Calculated properties

* C18H10CuN4O4 (space group P-1), (01-2) surface, ending in H (out of OH2) over H, C, OH (out of OH2) and NH, from the bulk band edges: r²SCAN+rVV10 VBM depth below vacuum 6.09 eV
* AgCdInSe3 (space group Cm), Cd vacancy: r²SCAN+rVV10 with HSE06 band edges (remark: further charges may be stable) trap level Et − Ev (−/2−) 0.46 eV, trap depth Ec − Et (−/2−) 0.28 eV
* cubic Y2O3 (space group Ia-3), F on O's site next to a vacancy of Y: HSE06 (remark: shallow levels aren't counted) minimum stable charge -2 e
* InIrCoZr (110) surface (space group F-43m), top layer InIrCoZr, then InIrCoZr: r2SCAN local magnetic moment of the topmost Co atoms 1.63 Bohr magnetons